Computed values

## C9H6DyN3O7 (P-1)
r²SCAN+rVV10 results
elastic stiffness constant C24: -20.9 GPa
elastic stiffness constant C25: 1.2 GPa
elastic stiffness constant C26: -8.3 GPa
elastic stiffness constant C34: -13.1 GPa
elastic stiffness constant C35: 12.8 GPa
elastic stiffness constant C36: -0.6 GPa